Compound  Space group  Method  Remark  ΔH$_f$ [eV per atom]  lab value
antifluorite Mg$_2$Pb  -  DFT-LDA  -  -0.09  formation enthalpy -52.72 kJ/mol (antifluorite, 300 K)
Mg6NAsBi2  Fm-3m  vdW-DF-C09  doubtful: it includes the strain energy of another functional's geometry  -0.56  -
HfPtVS$_6$  P312  r2SCAN+rVV10  doubtful: it includes the strain energy of another functional's geometry  -1.08  -
Ni$_4$InSn$_2$Sb  Pmm2  GGA-PBEsol  -  -0.19  -
V$_2$RhPt  Cmmm  r2SCAN meta-GGA  -  -0.52  -
Sr2CaRhS6  P21/c  PET-OMat-S (machine-learned potential)  -  -1.24  -
AuSbO$_2$  R$\bar{3}$m  GGA-PBEsol  -  -0.63  -
Ag$_2$HgSiSeTe$_3$  P1  TPSS  doubtful: it includes the strain energy of another functional's geometry  -0.04  -
Hf$_4$CO  Cmmm  HSE06 hybrid DFT  -  -1.23  -
YSc$_4$AlN$_6$  P3m1  r2SCAN meta-GGA  -  -1.94  -
Sc$_5$In$_4$Tl  P4/mmm  optB88-vdW  doubtful: it includes the strain energy of another functional's geometry  -0.40  -
Sc$_2$SbS  R$\bar{3}$m  r2SCAN meta-GGA  -  -1.56  -